Computed values

With r2SCAN+rVV10, we obtain for the reaction [C6H15O3Si]* + Hf(OtBu)4 → OtBu* + [C6H15O3Si]Hf(OtBu)3* (Hf(OtBu)4 = tetrakis(tert-butoxo)hafnium) at a full inhibitor layer of trimethoxy(propyl)silane (bound by Si(nPr)(OMe)3 → SiC6H15O3* + ½ H2; 1.9 per nm²), less one molecule per cell, on clean (0001) facet of Ru (1.57 nm² cell) (remark: not checked against measurements; other bonds change too) a reaction energy before product desorption, relative to the separated reactants of -1.97 eV.
With LAK on r2SCAN geometries, we obtain for an O atom (bonded to 1 In, 1 Ga and 1 Zn at 1.85 to 2.12 Å) in amorphous InGaZnO4 (defect-free, quenched sample 7) (remark: such values missed their lab check; a learned potential made the glass) a ¹⁷O quadrupolar coupling constant C_Q of 4.74 MHz.
With LAK on r2SCAN geometries, we obtain for an H atom (neighbours Ga at 1.83 Å (which has 4 O); nearest O at 2.64 and 2.74 Å; H at 0.908 Å) at an O vacancy holding two H (charge +1; as H2; the missing O was bonded to 1 In and 2 Ga; nearest metals Ga at 2.1 Å, In at 2.5 Å, Ga at 2.6 Å, Ga at 2.9 Å and Ga at 3.4 Å) in amorphous InGaZnO_x (In/Ga/Zn molar ratio 1/4/1) (remark: not checked against measurements; a learned potential made the glass; this form is never the stable one in HSE06) a ¹H isotropic hyperfine coupling constant of 118 MHz, a principal value of A(¹H) with the smallest magnitude of 97.0 MHz, a ¹H A-tensor principal value (middle by absolute value) of 98.0 MHz and a largest-magnitude principal value of the ¹H hyperfine tensor of 160 MHz.
Calculations on a surface N atom (bonded to 5 Ta, and to Si of the adsorbate; 0.4 Å below the adsorbate-free surface's top heavy atom) beside reacted SiH4 (split into SiH2 (on N and Ta) and 2 × H (on Ta)) on distorted cubic TaN(100) without adsorbates (coverage 0.65 per nm²) with RPBE ΔSCF on r2SCAN+rVV10 geometries (remark: its lab check passed, but had no case like this; the thin slab distorts; the surface is metastable, as it has a lower form; the slab is probably too thin, so it may be 0.4 eV off; other products may be lower) yield a N 1s core-level binding energy (CLBE, Fermi-level reference, aligned to one measured peak) of 397.98 eV and a ΔBE(N 1s) vs. the substrate peak of -0.47 eV.
Calculations on a suspended (001)-oriented film, 0.84 nm in thickness, of NiSi in Pnma (12 atomic layers, both faces Si-terminated and cut 0.59 Å above the next Ni layer, with 5.9 H atoms/nm² adsorbed in an ordered layer on the top face, 300 K, current along [010]) with r2SCAN (remark: not checked against measurements) yield a ballistic conductance per width G/W at -0.2 eV relative to the Fermi level of 5.94 G₀/nm, a ballistic conductance per width G/W at -0.1 eV relative to the Fermi level of 6.23 G₀/nm, a ballistic conductance per width G/W at +0.1 eV relative to the Fermi level of 5.41 G₀/nm and a ballistic conductance per width G/W at +0.2 eV relative to the Fermi level of 5.17 G₀/nm.
With r2SCAN+rVV10, we obtain for the reaction H(surface) + 1/2 I2(g) → I(surface) + 1/2 H2(g) on partially I-substituted Si(100)-(2×1):H (one H per dimer atom, 3.4 H nm⁻² exchanged for I) (1.18 nm² cell) (remark: this method missed its lab check on metals) a mean ΔE_rxn from zero up to this coverage of -1.01 eV.
Calculations on the gas-phase reaction Ru(chd)(CO)2 + cyclo[NHSiH2NHSiH2] → RuH(cyclo[NSiH2NHSiH2])(chd)(CO)2 (second reactant: a molecular model of a silazane ring of two Si; surface modeled: silicon nitride; chd: 1,3-cyclohexadiene) with PBE0-D3(BJ)//ωB97X-D3(BJ) (remark: not checked against measurements; the pair has a much lower bound form, so the molecule may stay on the site instead; a structure keeps a stray imaginary mode; the path may end in a higher isomer of the product) yield a reaction enthalpy ΔH_r (298 K) of 22.9 kJ/mol.
Calculations on the gas-phase dissociative ionization e⁻ + InHMe2 → InHMe⁺ + CH3 + 2 e⁻ with CCSD(T)//ωB97X-D3(BJ) (remark: not checked against measurements) yield a minimum energy thermochemically required for the reaction at 0 K of 8.97 eV.
Calculations on an ordered monolayer of the sulfonic acid C10H5F17O3S (R-SO3H → RSO3* + ½ H2, R = 1H,1H,2H,2H-perfluorodecyl) on clean W(110) single-crystal surface (2.36 molecules per nm², 1 per cell) with rev-vdW-DF2 (remark: this kind of calculation missed its lab check) yield a SAM thickness (uncoated surface's top atom to molecules' top atom, H atoms excluded) of 11.6 Å.
With r2SCAN, we obtain for Cu_Al substitutional defect at the coincidence-site interface of Al3Sc(111) and TiN(111), the latter Ti-terminated (substituting for Al 1.1 Å from the interface plane, one solute atom per 0.87 nm², matched at 1:4 surface cells, rotated by 0°, TiN strained by -3.4% and -3.4%) (remark: not checked against measurements; an idealized interface, with no sites tried inside the TiN) an E_seg relative to a substitutional site in bulk Al3Sc (negative if bound) of 0.53 eV.
With HSE06 on r2SCAN geometries, we obtain for an O atom (bonded to 3 Zn; 3.96 Å from the defect) at interstitial H (charge -1; as H on metal; nearest metals Ga at 1.6 Å, Zn at 2.0 Å, Zn at 2.8 Å, Zn at 2.9 Å and Zn at 3.1 Å) in amorphous ternary oxide containing gallium and zinc in a mole ratio of 1 to 5 (remark: such values missed their lab check; a learned potential made the glass; usually not the lowest form at this charge; includes a lasting rearrangement of the glass) a ¹⁷O quadrupolar coupling constant C_Q of 4.67 MHz.
With B3LYP-D4/C-PCM with no outer waters, we obtain for the aqueous [Ni(C6H15NO3)(H2O)2]²⁺ ion (octahedral, triplet, ligand bound by 3 alcohol OH and 1 amine N, protonated at coordinated alcohol O ×3; ligand, in any protonation state: triethanolamine) a Ni–N(amine) bond length of 2.089 Å, a shortest bond length from Ni to the ligand's alcohol OH of 2.091 Å, a longest bond length from Ni to the ligand's alcohol OH of 2.103 Å, a shortest Ni–OH2 bond length of 2.074 Å and a largest Ni–O_w bond distance of 2.102 Å.
With r2SCAN, we obtain for a free-standing 3.11 nm thick (111) film of Ir in Fm-3m (14 atomic layers, with 7.8 H atoms/nm² adsorbed in an ordered layer on the top face, 300 K, current along [10-1], by projection on atomic spheres) a G_layer/G_total (ballistic, layer 12 from the top) of 6.5 %, a G_layer/G_total (ballistic, layer 13 from the top) of 7.9 % and a G_layer/G_total (ballistic, layer 14 from the top) of 9.3 %.
Calculations on a surface Co atom (bonded to 7 Si, and to 2 C of the adsorbate; 0.2 Å below the adsorbate-free surface's top heavy atom) beside intact adsorbed hexafluoroacetylacetone (enol) on clean Si-Co-Si trilayer-terminated CoSi2(111) (coverage 0.91 per nm²) with r2SCAN ΔSCF on r2SCAN+rVV10 geometries (remark: its lab check passed, but had no case like this; its calibration, in a metal, may not carry over) yield a Co 2p3/2 core-level binding energy (CLBE, Fermi-level reference, aligned to one measured peak) of 778.70 eV.
With optB86b-vdW, we obtain for a 5-layer stack of WSe2 in AbA BcB CbC AcA CbC stacking (sites lettered from the bottom, anions in capitals) (remark: not checked against measurements) a perpendicular separation of neighbouring atomic planes across the gap between layers 1 and 2 from the bottom of 3.198 Å, a perpendicular separation of neighbouring atomic planes across the gap between layers 2 and 3 from the bottom of 3.187 Å, a perpendicular separation of neighbouring atomic planes across the gap between layers 3 and 4 from the bottom of 3.199 Å and a perpendicular separation of neighbouring atomic planes across the gap between layers 4 and 5 from the bottom of 3.199 Å.
With r2SCAN+rVV10, we obtain for one Ne atom in amorphous SiO2 of low density (at one cell's lowest site, centred 3 Å from the nearest atom of the undisturbed glass, closest contact Ne to O 3.01 Å) (remark: not checked against measurements; the glass is a bond-switching model) an incorporation energy relative to the isolated gas species (negative if bound) of -0.14 eV and an E_sol(with ZPE) − E_sol(without ZPE) of 0.01 eV.